Calculated properties

SevenNet-l3i5+D3(BJ) (machine-learned potential) gives hexagonal BaGaBO3H2 (P6_3/m) a C44 of 30.21 GPa, a ν_H of 0.352, a longitudinal sound velocity v_l (polycrystalline) of 4.799 km/s, a transverse sound velocity v_t of the polycrystalline aggregate of 2.293 km/s and a Debye temperature (elastic) of 332.9 K.

PBEsol predicts that W2Mo2GeSi7 (P4mm) (+1.2% biaxial strain in the (001) plane) has a DOS near E_F (about ±0.4 eV) of 0.124 states/eV per atom.

LDA predicts that tetragonal TiSi3C4 (P-4m2) has a calculated bandgap of 1.0 eV.

PBEsol predicts that Nb4BCTe2 (P-3m1) has an E_f of -0.5 eV atom⁻¹.